Simulation summary

compound  symmetry  system  method  remark  bulk modulus [GPa]
CrZn  Pm-3m  -  MACE-MPA-0 (machine-learned potential)  doubtful: the cell is unstable against strain in DFT  97
MnTiSb2  P-3m1  fixed MnHfSb2 cell  PET-OMat-S (machine-learned potential)  -  44
SrNiSi2  Cmcm  -  SevenNet-l3i5 (machine-learned potential)  -  80
HgGa2Te2Se2  P1  -  r2SCAN  -  34
NaMg2AlSe4  I-42m  -  PET-OMat-S (machine-learned potential)  -  39
TiFeCoIn  F-43m  -  r2SCAN  -  187
KLaTi2O6  Fm-3m  -  PBEsol  -  193
WRu8  I4/mmm  -  PBEsol  -  339